Simulation summary

Q: What does PET-OMat-S (machine-learned potential) give for CoPt<sub>4</sub> [R-3m]?
A: The heat of formation is 0.0 eV atom⁻¹.